Simulation summary

r²SCAN predicts that MnRh<sub>2</sub>Zn (Fm-3m) has a Mn–Rh nearest-neighbor distance of 2.60 Å and a Rh–Zn nearest-neighbor distance of 2.60 Å.
r²SCAN predicts that orthorhombic CaBeZr2N4 (Cmcm) has a Be–N nearest-neighbor distance of 1.70 Å, a Zr–N nearest-neighbor distance of 2.18 Å and a Ca–N nearest-neighbor distance of 2.54 Å.
r2SCAN+rVV10 predicts that Rb<sub>3</sub>Ca<sub>2</sub>Br<sub>2</sub>Cl<sub>5</sub> (I4/mmm) has a Ca–Cl nearest-neighbor distance of 2.66 Å, a Ca–Br nearest-neighbor distance of 2.83 Å, a Rb–Br nearest-neighbor distance of 3.37 Å and a Rb–Cl nearest-neighbor distance of 3.55 Å.
r²SCAN gives LaCoC<sub>2</sub> (P4<sub>1</sub>) a nearest-neighbour spacing d(C–C) of 1.36 Å, a Co–C nearest-neighbor distance of 1.95 Å and a La–C nearest-neighbor distance of 2.74 Å.
r²SCAN gives Ba<sub>2</sub>Sr<sub>5</sub>Ca<sub>6</sub> (Pbam) a nearest-neighbour spacing d(Ca–Ca) of 3.71 Å, a Sr–Ca nearest-neighbor distance of 3.76 Å and a Ba–Ca nearest-neighbor distance of 4.07 Å.
r2SCAN+U predicts that CsCuAsO<sub>4</sub> (C2/m) has an As–O nearest-neighbor distance of 1.65 Å, a Cu–O nearest-neighbor distance of 1.90 Å and a Cs–O nearest-neighbor distance of 3.00 Å.
r²SCAN gives Rb<sub>5</sub>F<sub>6</sub> (C2/m) a Rb–F nearest-neighbor distance of 2.62 Å.
r²SCAN predicts that InAl<sub>8</sub> (I4/mmm) has a nearest-neighbour spacing d(Al–Al) of 2.77 Å and an In–Al nearest-neighbor distance of 2.94 Å.
r²SCAN gives VNi6Sb (P4/mmm) a nearest-neighbour spacing d(Ni–Ni) of 2.46 Å, a V–Ni nearest-neighbor distance of 2.46 Å and a Ni–Sb nearest-neighbor distance of 2.55 Å.
r²SCAN predicts that Ni<sub>15</sub>SnGe<sub>4</sub> (P4/mmm) has a Ni–Ge nearest-neighbor distance of 2.48 Å, a nearest-neighbour spacing d(Ni–Ni) of 2.49 Å and a Ni–Sn nearest-neighbor distance of 2.52 Å.
r²SCAN predicts that TlCoVS<sub>3</sub> (P2<sub>1</sub>/m) has a Co–S nearest-neighbor distance of 2.19 Å, a V–S nearest-neighbor distance of 2.38 Å and a Tl–S nearest-neighbor distance of 2.99 Å.
r²SCAN gives SrCaZr<sub>2</sub>O<sub>6</sub> (Cmmm) a Zr–O nearest-neighbor distance of 2.08 Å, a Ca–O nearest-neighbor distance of 2.54 Å and a Sr–O nearest-neighbor distance of 2.57 Å.